r2SCAN meta-GGA predicts that Na4BaTi2Si10B2O30 (space group P-1) has a shear modulus of 52 GPa and a Young's modulus of 129 GPa. r2SCAN meta-GGA gives CuAuSn (space group P63/mmc) a volume of 18.4 Å³ per atom. MS2 predicts that ScNbNi6 (space group Pmm2) has a magnetic moment of 0.00 μB per atom. band alignment (HSE06, as a correction to r2SCAN+rVV10) predicts that a (221)-oriented Cu2ZnSiTeSe3 surface (space group Cm) (remark: a learned potential puts a cut that couldn't be used 0.08 J/m² lower) has a margin for making hydrogen at pH 7 by HSE06 of -0.10 eV, a margin for making oxygen at pH 7 by HSE06 of 0.25 eV and a limiting margin for splitting neutral water by HSE06 at the most stable face of -0.10 eV. r2SCAN meta-GGA predicts that Nd3ZnN (space group Pm-3m) has a shear modulus of 49 GPa and a Young's modulus of 120 GPa. r2SCAN meta-GGA predicts that ErFe3Co2 (space group P6/mmm) (remark: 4f moments left out) has a magnetic moment of 1.81 μB per atom. HSE06 hybrid DFT gives KLiS (space group P4/nmm) a calculated least direct gap of 4.29 eV. r2SCAN+rVV10 gives a (110)-oriented Zr6Pd7Al16 surface (space group Fm-3m) a surface energy of 1.95 J/m².